According to r2SCAN meta-GGA, the (10-17) surface plane of rhombohedral Ga3Zn3Hf in R-3m has a specific surface energy of 1.18 J/m².
At the r2SCAN meta-GGA level, the (100) surface plane of orthorhombic Al2Mn3Ge in Cmmm shows a specific surface energy of 1.39 J/m².
According to r2SCAN+rVV10, the (11-2) surface of AgGa(SeO4)2 in C2/m has a specific surface energy of 0.72 J/m².
According to r2SCAN meta-GGA, the (11-26) surface plane of rhombohedral Nb3N2 in R-3c has a specific surface energy of 2.51 J/m².
At the r2SCAN meta-GGA level, the (112) surface plane of tetragonal InPt5Si in P4/mmm shows a specific surface energy of 1.64 J/m².
At the r2SCAN meta-GGA level, the (101) surface of Tm6Ni2Hg in Immm (no spin) shows a specific surface energy of 1.21 J/m².
According to r2SCAN+rVV10, the (01-18) surface of Fe5Ge2 in R-3m has a specific surface energy of 1.95 J/m².
According to DFT (PBEsol), the (111) surface plane of tetragonal AlZn7Ca2 in P-4m2 (remark: perhaps lowered by a distortion) has a specific surface energy of 1.03 J/m².